r²SCAN+rVV10 predicts that UHSeI in R3m has an EFG tensor eigenvalue Vzz for H of -0.48 ×10²¹ V/m², a (Vxx − Vyy)/Vzz at the H site of 0.00, an absolute value of the nuclear quadrupole coupling constant of hydrogen of 0.033 MHz, a frequency of the uppermost H NQR line of 0.025 MHz, an EFG tensor eigenvalue Vzz for Se of -0.72 ×10²¹ V/m² and a (Vxx − Vyy)/Vzz at the Se site of 0.00.

r²SCAN+U gives Bi2NiRhO6 in P2_1/c a Bi 6s orbital occupancy per atom of 1.8, a DOS-weighted average of E − EF over occupied Bi 6s states of -8.96 eV, a Bi 6p orbital occupancy per atom of 1.3, a DOS-weighted average of E − EF over occupied Bi 6p states of -4.67 eV, a Ni 3d orbital occupancy per atom of 8.2 and a DOS-weighted average of E − EF over occupied Ni 3d states of -3.77 eV.

DFT (r2SCAN) gives Na2IrO3 in C2/m an elastic constant C11 of 214 GPa, an elastic constant C12 of 93.5 GPa, an elastic constant C13 of 59.4 GPa, an elastic constant C22 of 213 GPa, an elastic constant C23 of 58.8 GPa and an elastic constant C33 of 149 GPa.

r²SCAN+rVV10 predicts that K2Li2ThTe4 in C2/m has a closest Li–Te contact distance of 2.77 Å, a closest Th–Te contact distance of 3.13 Å and a closest K–Te contact distance of 3.56 Å.